K3RbAl4As4O2 in P1 by DFT (r2SCAN) => formation energy -1.34 eV per atom
Cd6ZnSe3Te4 in Cm by DFT (r2SCAN) => formation energy -0.64 eV per atom
AgCd2AlS4 in I-42m by r²SCAN+D3(BJ)-ATM => formation energy -0.91 eV per atom
InGaS3 in Cc by TPSS => formation energy -0.61 eV per atom
La-Y-Au-Zn compound LaYAuZn in P4mm by DFT (r2SCAN) => formation energy -0.63 eV per atom
ordered TiTa0.5Nb0.5C2 in P4mm by MACE-MPA-0 (machine-learned potential) => formation energy -0.77 eV per atom
Ca-Au-Zn compound Ca6AuZn5 in Cmmm by DFT (r2SCAN) => formation energy -0.32 eV per atom
Ti-Nb-In compound Ti2NbIn in Fm-3m by vdW-DF-cx (remark: doubtful: it includes the strain energy of another functional's geometry) => formation energy -0.13 eV per atom